compound; symmetry; case; theory; remark; result
ordered Cd0.5Zn0.5Se0.25Te0.75; Pm, monoclinic; neutral O interstitial defect (O_i), 32-atom cell, μ_i = μ_i(pure element); r2SCAN+D4; -; formation enthalpy -0.36 eV
Cd2 S1 Te5 Zn4; P1, triclinic; Li atom occupying a Zn lattice site (Li_Zn) (site 2 of 4), 1 in every 8 substituted; r2SCAN meta-GGA; doubtful: it includes the strain energy of another functional's geometry; ΔE_sub 0.02 eV
Ba1 Ge2 O7 Zn2; Cmcm, orthorhombic; -; MACE-MPA-0 (machine-learned potential); -; bulk modulus 81 GPa
La4Te3S; R-3m; neutral S vacancy, 32-atom cell; GGA-PBEsol; -; N(E) within ~0.4 eV of E_F 0.679 states/eV per atom
cadmium mercury zinc sulfide Cd3HgZn2S6; P3m1, trigonal; P atom occupying a S lattice site (P_S) (site 5 of 6), 1 in every 18 substituted; GGA-PBEsol; -; ΔE_sub 1.96 eV
rubidium telluride RbTe; P-62m, hexagonal; -; HSE06 hybrid DFT; -; volume per atom 48.5 A^3/atom
Ir2Ni3 intermetallic; R-3m, rhombohedral; -; PET-OMat-S (machine-learned potential); -; minimum optical phonon frequency ω_min at the Γ point (imaginary modes negative) 59.34 cm⁻¹
Rh4Pt5; I4/mmm; (100) surface, 8.2 Å film; GGA-PBEsol; -; surface energy γ 2.61 J/m^2
niobium diselenide; P63/mmc, hexagonal; -; r2SCAN+D3(BJ); -; N(E) within ~0.4 eV of E_F 0.603 states/eV per atom
ordered In0.8Al0.2P0.2Sb0.8; Cm, monoclinic; Cd atom occupying an In lattice site (Cd_In) (site 2 of 4), 1 in every 12 substituted; r2SCAN meta-GGA; doubtful; ΔE_sub 0.53 eV
Co2AgAl4 intermetallic; R3m, rhombohedral; -; PET-OMat-S (machine-learned potential); -; volume per atom 14.4 A^3/atom
Ag2TeS; Cmc21; (100) surface, 4.4 Å film; HSE06 hybrid DFT; doubtful: it includes the strain energy of another functional's geometry; surface energy γ 0.18 J/m^2
TiWRu3Co3 intermetallic; P-4m2, tetragonal; -; r2SCAN meta-GGA; -; volume per atom 12.7 A^3/atom
LaPdMnGe2; I-4m2; -; r2SCAN meta-GGA; -; net magnetization 0.81 μ_B/atom
ScZr2Bi intermetallic; Cmcm, orthorhombic; -; r2SCAN+SOC; -; N(E) within ~0.2 eV of E_F 0.904 states/eV per atom
Br2 Co1 O3 Sb2; -; Pb atom occupying a Sb lattice site (Pb_Sb) in a sheet, dopant: Pb, 25%; HISS; "not the ground state; doubtful"; calculated largest spacing between adjacent energy levels near the Fermi level 2.516 eV